DFT results

Calculations on the aqueous cleavage of the W-O bond of WO2(OH)-OWO2OH (a cluster model of WO3) by H3PO4 (3 further explicit waters, etchant at 1 mol/L, a path on which the metal first binds the new group) with LC-ωPBE-D3(BJ)/SMD//B3LYP-D4 (remark: this method missed its lab check; includes the metal's uptake of water; the metal may hold too few waters; forms with a further bridge, which can be much lower, were left out) yield a G_rel of the reactant complex (RC) at 25 °C, with the infinitely separated reactants set to zero of -32.6 kJ mol⁻¹, a free energy of the W–O bond-forming transition state TS1 relative to the isolated reactants at 25 °C of -26.5 kJ mol⁻¹, a free energy of intermediate 1 (bond not yet cleaved, new ligand other than water bound to the metal) at 25 °C with respect to the separated reactants of -36.5 kJ mol⁻¹, a G(TS2) − ΣG(isolated reactants) for the W–O bond-forming step at 25 °C of -16.6 kJ mol⁻¹, a G_rel of intermediate 2 after coordination of a new non-water ligand to the metal and before bond cleavage (25 °C, reference: separated reactants) of -20.6 kJ mol⁻¹ and a ΔGPC relative to isolated reactants (T = 25 °C) of -0.8 kJ mol⁻¹.

Calculations on the aqueous cleavage of the In-O bond of In(OH)2(H2O)-OGa(OH)2(H2O) (a cluster model of an oxide of In, Ga, Zn or Sn, such as IGZO or ITO) by HF (3 further explicit waters, etchant at 1 mol/L, a path on which the metal first binds the new group) with LC-ωPBE-D3(BJ)/SMD//B3LYP-D4 (remark: this method missed its lab check; includes the metal's uptake of water; the metal may hold too few waters; forms with a further bridge, which can be much lower, were left out) yield a G_rel of the reactant complex (RC) at 25 °C, with the infinitely separated reactants set to zero of -63.1 kJ mol⁻¹, a ΔG(TS1) vs. separated reactants (In-F forms, In-O breaks, 25 °C) of -23.8 kJ mol⁻¹, a Gibbs energy with respect to the infinitely separated reactants of the intermediate with the bond intact and a new group other than water coordinated to the metal at 25 °C of -70.8 kJ mol⁻¹, a ΔG(isolated reactants → transition state 2) for cleavage of the In–O bond at 25 °C of -33.3 kJ mol⁻¹ and a ΔGPC relative to isolated reactants (T = 25 °C) of -50.0 kJ mol⁻¹.